Computed values

PtZn$_4$Co$_4$ (Cm) | DFT (PBEsol) (remark: doubtful) | ΔE$_{mix}$ vs. I4/mmm PtZn$_8$ and I4/mmm PtCo$_8$: 29.90 meV atom⁻¹